At the DFT-PBE level, monoclinic SrGa2O4 (strontium gallate) [Cc, monoclinic] shows a hole mass (harmonic mean over directions) of 1.375 m_e.
At the DFT-r2SCAN level, Al2ScN3 [P3m1] shows a hole mass (harmonic mean over directions) of 1.846 m_e.
According to DFT-PBE, trigonal K2Sn2AsSb [P3m1, trigonal] (+2% uniaxial strain along [1-100], other dimensions held) (remark: doubtful: the gap is so narrow that the bands may be inverted) has a hole mass (harmonic mean over directions) of 0.353 m_e.
At the DFT-PBE level, trigonal HgCd3S4 [P3m1, trigonal] (on the lattice of HgZn3S4) shows a hole mass (harmonic mean over directions) of 0.291 m_e.
According to DFT-PBEsol, orthorhombic Cd3Mg4O7 [Imm2, orthorhombic] (-0.5% uniaxial strain along [010]) has a hole mass (harmonic mean over directions) of 1.435 m_e, an energy relative to the unstrained cell of 0.111 meV/atom and a uniaxial stress, positive in tension of -0.463 GPa.
At the rev-vdW-DF2 level, W4SSe7 [P3m1] (+0.8% biaxial strain in the (0001) plane) shows a hole mass (harmonic mean over directions) of 1.020 m_e, an energy relative to the unstrained cell of 1.757 meV/atom and a mean in-plane stress, positive in tension of 1.801 GPa.
According to PBE+D3(BJ), cubic perovskite cesium magnesium fluoride has a hole mass (harmonic mean over directions) of 1.348 m_e.
At the DFT-r2SCAN level, rhombohedral Ga5PAs4 [R3m, rhombohedral] (+1.5% biaxial strain in the (0001) plane, other dimensions held) shows a hole mass (harmonic mean over directions) of 0.144 m_e, an energy relative to the unstrained cell of 5.464 meV/atom and a mean in-plane stress, positive in tension of 2.686 GPa.
At the DFT (LDA) level, Sc2GaAlO6 [R3] (remark: doubtful) shows a hole mass (harmonic mean over directions) of 2.427 m_e.
At the mBJ level, monoclinic MnI2 (manganese iodide) [C2/m, monoclinic] (+3.6% uniaxial strain along [010], other dimensions held) (remark: doubtful) shows a hole mass (harmonic mean over directions) of 1.159 m_e.
According to vdW-DF-cx, orthorhombic In2B3N5 [Fmm2, orthorhombic] (at 1.5 GPa) (remark: doubtful) has a hole mass (harmonic mean over directions) of 1.078 m_e.
At the GFN1-xTB (tight binding) level, rhombohedral AlB4N5 [R3m, rhombohedral] (+2% biaxial strain in the (10-10) plane, other dimensions held) shows a hole mass (harmonic mean over directions) of 2.693 m_e, an energy relative to the unstrained cell of 12.21 meV/atom and a mean in-plane stress, positive in tension of 13.44 GPa.
At the DFT-r2SCAN level, 3R-copper indium oxide (remark: doubtful) shows a hole mass (harmonic mean over directions) of 3.205 m_e.
According to DFT-PBEsol, trigonal Cs2NaI3 [P-3m1, trigonal] has a hole mass (harmonic mean over directions) of 1.121 m_e, a shear modulus (Hill average) of 4.92 GPa, a Young's modulus (Hill average) of 12.94 GPa, an elastic constant C11 of 15.55 GPa and an elastic constant C12 of 7.78 GPa.
According to DFT-PBE, monoclinic InGa2N3 [Cm, monoclinic] (-1% biaxial strain in the (100) plane) has a hole mass (harmonic mean over directions) of 0.263 m_e, an energy relative to the unstrained cell of 2.349 meV/atom and a mean in-plane stress, positive in tension of -2.823 GPa.
At the DFT-PBEsol level, triclinic Li2H6SeSO10 [P1, triclinic] (-0.8% biaxial strain in the (010) plane) (remark: doubtful) shows a hole mass (harmonic mean over directions) of 4.078 m_e.
According to DFT-r2SCAN, Al4N3F3 [C2] (+1% biaxial strain in the (001) plane) has a hole mass (harmonic mean over directions) of 2.210 m_e, an energy relative to the unstrained cell of 1.872 meV/atom and a mean in-plane stress, positive in tension of 3.396 GPa.
At the DFT-PBEsol level, trigonal Ga4Al4P7As [P3m1, trigonal] (-1% uniaxial strain along [0001]) shows a hole mass (harmonic mean over directions) of 0.280 m_e, an energy relative to the unstrained cell of 1.094 meV/atom and a uniaxial stress, positive in tension of -1.627 GPa.
According to DFT-r2SCAN, monoclinic Mg2CdZn3O6 [Cm, monoclinic] (-2.25% uniaxial strain along [001], other dimensions held) (remark: doubtful: two programs disagree under PBEsol) has a hole mass (harmonic mean over directions) of 0.933 m_e.
According to DFT-PBE, rhombohedral NaInCl4 (sodium tetrachloroindate) [R-3m, rhombohedral] (remark: doubtful) has a hole mass (harmonic mean over directions) of 1.889 m_e.
According to PBE+D3(BJ), trigonal Al4Te2SeS [P31m, trigonal] has a hole mass (harmonic mean over directions) of 0.335 m_e and an energy relative to the P3m1 order of -3.463 meV/atom.
At the LAK level, monoclinic InGa2BN4 [Cm, monoclinic] (at 10 GPa) shows a hole mass (harmonic mean over directions) of 0.569 m_e.
At the DFT-PBEsol level, Mg5Cd3S8 [P-42m] shows a hole mass (harmonic mean over directions) of 0.547 m_e and an energy relative to the P-4 order of 0.584 meV/atom.
According to DFT-PBE, monoclinic CaGa4O7 [C2/c, monoclinic] (+2% biaxial strain in the (001) plane, other dimensions held) (remark: doubtful) has a hole mass (harmonic mean over directions) of 1.723 m_e.